{"compound": "gas-phase ion-pair formation e⁻ + WF5(NHMe) → WF5⁻ + NHMe⁺ (rearranged) + e⁻", "method": "PBE0-D3(BJ)//ωB97X-D3(BJ)", "remark": "not checked against measurements", "thermodynamic threshold energy at 0 K [eV]": 7.08}
{"compound": "interstitial H near the interface of monoclinic HfO2(001) on amorphous SiO2", "system": "0.5 Å into the amorphous SiO2 from interface 2, bonded to 1 O at charge +1, bonded to 2 Hf at charge -1, Fermi level at the VBM of monoclinic HfO2, against H2 molecules", "method": "r2SCAN", "remark": "one site in one model; the H stays a proton, with its electrons on the stack's own atoms; not checked against measurements", "ΔEf, charge state 0 [eV]": 1.23}
{"compound": "amorphous Al2O3 with 7.2 OH per nm²", "system": "reaction [C4H12NSi]* + Mo(C6H6)2 → [C4H12NSi]Mo(C6H6)* + C6H6 at a full inhibitor layer of bis(dimethylamino)dimethylsilane (bound by SiMe2(NMe2)2 + H* → SiC4H12N* + C2H7N; 1.8 per nm²), less one molecule per cell,, 1.11 nm² cell, gas at 10 Pa", "method": "transition-state theory on HSE06-D3(BJ)//r2SCAN+rVV10", "remark": "not checked against measurements; a structure isn't fully relaxed; an unconfirmed saddle; one patch of a glass that a learned potential made; the slab has a lower form; with estimated vibrations", "log10 of the net rate per site in s⁻¹ at 150 °C, ignoring competing reactions": -25.1, "log10 of the net rate per site in s⁻¹ at 250 °C, ignoring competing reactions": -19.9, "log10 of the net rate per site in s⁻¹ at 350 °C, ignoring competing reactions": -16.5}
{"compound": "gaseous LaCl3(OH2)", "system": "name: aquatrichlorolanthanum", "method": "ωB97M-V//ωB97X-D3(BJ)", "Cl 3p component of the MO emptied upon vertical ionization [%]": 96, "r_rms of the orbital vacated on vertical ionisation [Å]": 2.5}
{"compound": "isolated neutral N–Mo atom pair", "system": "pair energy minus the sum of the isolated-atom energies, lowest state found", "method": "scalar-relativistic LDA", "remark": "not checked against measurements", "interaction energy at a separation of 1 Å [eV]": 29.13, "interaction energy at a separation of 1.1 Å [eV]": 12.77, "interaction energy at a separation of 1.2 Å [eV]": 3.242, "interaction energy at a separation of 1.3 Å [eV]": -2.287, "interaction energy at a separation of 1.4 Å [eV]": -5.342, "interaction energy at a separation of 1.5 Å [eV]": -6.813}
{"compound": "the gas-phase dissociative ionization e⁻ + AlMe2(SMe) → AlMe2 + SMe⁺ + 2 e⁻", "method": "PBE0-D3(BJ)//ωB97X-D3(BJ)", "remark": "not checked against measurements", "thermodynamic threshold energy at 0 K [eV]": 12.92}
{"compound": "Ge(100)-(2×1) with H-Ge-Ge-H surface dimers", "system": "reaction Ge-H* + TiCl4 → Ge-TiCl3* + HCl (ligand exchange on a hydrogen-ended surface), 1.28 nm² surface cell", "method": "r2SCAN+rVV10", "d(H–Cl) at the TS (bond formed) [Å]": 1.43, "d(Ti–Ge) at the TS (bond formed) [Å]": 2.73, "TS bond length of the Ge–H bond that is cleaved [Å]": 1.99, "TS bond length of the Ti–Cl bond that is cleaved [Å]": 2.60, "lower bound on the magnitude of the imaginary frequency at the transition state [1/cm]": 227}
{"compound": "amorphous SiO2 with 4.1×10¹⁴ OH/cm²", "system": "reaction Ru(PhEt)(Et-chd) → Ru(PhEt)* + Et-chd (Ru(PhEt)(Et-chd) = (1-ethyl-1,4-cyclohexadiene)(ethylbenzene)ruthenium) at a full inhibitor layer of (dimethylamino)trimethylsilane (bound by SiMe3(NMe2) + H* → SiC3H9* + C2H7N; 2.8 per nm²), lateral cell area 1.45 nm², under 10 Pa of gas", "method": "transition-state theory on optB88-vdW//r2SCAN+rVV10", "remark": "not checked against measurements; a higher saddle may lie on the way; from a constrained structure, not a true saddle; one patch of a glass that a learned potential made; the constraint may raise the top; the slab has a lower form; the top is only rough; with estimated vibrations", "log10 of the reactive uptake coefficient at 250 °C": -36.5}
{"compound": "aqueous cleavage of the Si-O bond of Si(CH2SiH3)(OH)2-OSiH3 (a cluster model of a low-k film or a silane's monolayer) by OH⁻", "system": "3 additional explicit water molecules, 1 M etchant, associative mechanism", "method": "r2SCAN-D4/SMD//B3LYP-D4", "remark": "this method missed its lab check", "free energy of the pre-reaction complex with respect to the isolated reactants at 25 °C [kJ mol⁻¹]": -21.6, "Gibbs energy of activation Δ‡G for TS1 measured from the isolated reactants (formation of the Si-O bond, 25 °C) [kJ mol⁻¹]": 42.4, "ΔG(separated reactants → intermediate adduct) at 25 °C [kJ mol⁻¹]": 21.7, "Gibbs free energy of TS2 (Si–O bond cleavage) relative to the separated reactants at 25 °C [kJ mol⁻¹]": 35.4, "Gibbs free energy of the product complex relative to the separated reactants at 25 °C [kJ mol⁻¹]": -20.5}
{"compound": "GeAsSe", "space_group": "Pnna", "system": "B(Se)", "method": "DD-RSH-CAM", "(+1/0) donor level above the valence band [eV]": 0.51, "(+1/0) donor level below the conduction band [eV]": 1.97, "(0/−1) acceptor level above the valence band [eV]": 1.36, "(0/−1) acceptor level below the conduction band [eV]": 1.13}
{"compound": "ZnGaInO4", "space_group": "P2/m", "system": "Vac(In), Ga and Zn arranged in rows, -3 charge state, 6-fold oxygen-coordinated In site, bond lengths 2.15 to 2.21 Å", "method": "r2SCAN", "remark": "such values missed their lab check, which had only other elements", "average initial-state In 3d core-level shift (CLS, binding-energy scale) from pristine bulk for 4 atoms in the shell 3.2 Å from the defect center, lower in value of the shell's 2 environments [eV]": -1.21, "mean In 3d BE shift vs. defect-free bulk in the initial-state approximation (2 atoms 3.2 Å from the defect centre, higher-valued of 2 groups at this distance) [eV]": -1.09, "initial-state chemical shift of the Zn 2p binding energy with respect to the defect-free host, averaged over 2 atoms located 3.5 Å from the center of the defect [eV]": -0.90}
{"compound": "iodine transfer from adsorbed MoO2I2 to the Si-terminated (10-11) surface of hexagonal MoSi2 to form adsorbed MoO2I", "method": "harmonic transition-state theory on optB88-vdW//rev-vdW-DF2", "remark": "the same calculation in rev-vdW-DF2 missed its lab check on barriers; it probably has a faster way to split", "log10 of the forward rate coefficient in s⁻¹ at 200 °C": 11.8, "log10 of the forward rate coefficient in s⁻¹ at 300 °C": 11.9, "log10 of the forward rate coefficient in s⁻¹ at 400 °C": 12.0, "log10 of the reaction probability per incident gas molecule at 300 °C": 0.0}